DFT results

Q: What does DFT-PBEsol give for the (100) surface of CaPdCuGa₂ (space group #119) (slab thickness = 6.4 Å)?
A: The work function is 3.87 eV.

Task: estimate the GAM result for the (100) surface of CePtSi (space group #109) (slab thickness = 10.2 Å).
Answer: work function 3.46 eV